Simulation summary

formula & space group & case & theory & remark & computed surface band gap [eV] \\
\hline
N2 Pr4 Te3(101) surface & No. 62 & top layer 2 Te, then Te & r2SCAN+rVV10 & 4f levels left out & 0.97 \\
Fe7 O24 P6(010) surface & No. 2 & top layer O (out of FeO$_{3}$), then FeO$_{2}$ (out of FeO$_{3}$) and P & r2SCAN+U & - & 1.00 \\
Cd1 K6 O4(11-20) surface & No. 186 & top layer K (out of KO), then O (out of KO) and K & r²SCAN & - & 1.38 \\
S5 Sn1 Sr2(041) surface & No. 18 & top layer S (out of SnS$_{5}$), then Sr$_{4}$S$_{3}$, 2 S, SnS$_{4}$ (out of SnS$_{5}$) and Sn & r²SCAN & - & 0.40 \\